Calculated properties

compound	symmetry	measured	method	remark	bulk modulus [GPa]
TaMo2N3	R32, no. 155	-	PET-MAD-S 1.6 (machine-learned potential)	-	237
LaYInGa	P4mm	-	DFT (PBEsol)	-	62
NaLiTe	P4/nmm	-	DFT (PBEsol)	-	25
MoAu5	Cmmm, no. 65	-	EAM (force field)	not the ground state	157
InGaAlBAs2N2	P1, no. 1	-	PET-MAD-S 1.6 (machine-learned potential)	-	73
ordered Na2Se0.25S0.75	Pm-3m, no. 221	-	PET-OMAD-S (machine-learned potential)	-	29
BaCuSn	Imm2	-	PET-OMat-S (machine-learned potential)	-	37
Ge2Bi2STe4	R3m, no. 160	-	rVV10	-	33
Zn4SnGe3N8	P1	-	DFT (PBEsol)	-	170
Cd2B	P-3m1, no. 164	-	DFT (PBEsol)	-	87
HfNiCuIn	F-43m, no. 216	-	PET-OMAD-S (machine-learned potential)	-	140
cubic Li2S	-	bulk modulus 52 GPa	PET-OMAD-S (machine-learned potential)	-	38
PdTe3Se2	P2/m, no. 10	-	PET-OMAD-S (machine-learned potential)	-	44
Pb4CdTeSe4	I4/m	-	PET-MAD-S 1.6 (machine-learned potential)	-	44
Pb3As4	P-43m, no. 215	-	DFT (PBEsol)	-	28
Sc2CrN3	I4/mmm, no. 139	-	hybrid DFT (HSE06)	not the ground state	228
BeCdSn2Sb3As	Cm	-	DFT (PBEsol)	-	51
NbOsSb	F-43m, no. 216	-	DFT (PBEsol)	-	201
Ta2NbGa2	P4/mbm	-	DFT (PBEsol)	-	194
K2SrGeCl6	R3, no. 146	-	MACE-MPA-0 (machine-learned potential)	-	22
ZnCoB	P4/nmm, no. 129	-	PET-OMat-S (machine-learned potential)	-	160
Pt7Ni2	P-31m	-	DFT (PBEsol)	-	270
Hf3Mg2	R-3m, no. 166	-	DFT (PBEsol)	-	84
Ti6Nb4CoPd	I4/mmm	-	MACE-MPA-0 (machine-learned potential)	-	138
MgTaZn2	Fm-3m, no. 225	-	MACE-MPA-0 (machine-learned potential)	-	90
CdVAlO4	Imma, no. 74	-	DFT (PBEsol)	-	180
Ru2InSn	P4/mmm, no. 123	-	DFT (PBEsol)	-	191
Al5P2As2Sb	Imm2, no. 44	-	PET-OMAD-S (machine-learned potential)	-	68
HfSi5C6	R3	-	DFT (PBEsol)	-	201
IrAgCu3	Cm	-	PET-OMAD-S (machine-learned potential)	-	174
GaAl2PAs2	Imm2, no. 44	-	DFT (r2SCAN)	-	80
Cd2SiGeP4	I-4	-	DFT (PBEsol)	-	78